Calculated properties

With DFT-HSE06, we obtain for Cs2MnTe2 (space group Ibam, No. 72) a calculated smallest direct band-gap energy Eg,dir of 3.23 eV and a calculated Eg^SOC of 2.91 eV.
Calculations on the (001) surface plane of CsZnBi (space group P4/nmm, No. 129) with r²SCAN+rVV10 yield a vacuum work function of 1.75 eV.